First-principles data

* ordered NiGe₀.₅Si₀.₅ (100) surface [#31], 5.1 Å film: GGA-PBE nearest-neighbor distance averaged over all atoms 2.289 Å, film thickness (nucleus to nucleus) 3.380 Å, minimum atomic pair distance r_min 2.245 Å